Simulation summary

Q: What does harmonic transition-state theory on r2SCAN+rVV10//rev-vdW-DF2 give for the SiBr(CH3)2* fragmentation step giving SiBrCH3* + CH3* on an W(110) slab (remark: the same calculation in rev-vdW-DF2 missed its lab check on barriers)?
A: The log10 of the forward rate constant in s⁻¹ at 200 °C is 7.4, the log10 of the forward rate constant in s⁻¹ at 300 °C is 8.2, the log10 of the forward rate constant in s⁻¹ at 400 °C is 8.7 and the log10 of the reverse reaction rate per site in s⁻¹ at unit coverages and 300 °C is 9.7.

Q: What does PBEsol on HSE06 geometries give for substitutional Ba on the Zr site (Ba_{Zr}) in monoclinic zirconium(IV) oxide in P21/c (charge -1, spin 1/2, about C1 symmetry, nucleus: Zr with 7 O at 2.05 to 2.23 Å, 2.19 Å from the atom with the most spin) (remark: this charge is never the stable one)?
A: The e²qQ/h (⁹¹Zr) is 21.8 MHz and the Voronoi spin population of the atom is -0.005 electrons.